## BaOS2 (#41)
DFT-HSE06 results
computed energy gap: 2.45 eV

## ordered Ga0.2Al0.8Sb (#119)
DFT-HSE06 results
computed energy gap: 1.52 eV
measured: Ga0.2Al0.8Sb (alloy, F-43m): band gap 1.49 eV (300 K, cast ingot, p-type 8.6e17 to 2.8e18 cm-3, optical)